## Co2Se3, (0001) film, about 10 Å thick, with Mn for the outermost Co
DFT (r2SCAN) results
remark: doubtful: the cells may differ in a second way, such as a distortion that only some of them made, so their differences needn't come from the stated change
work function φ: 5.39 eV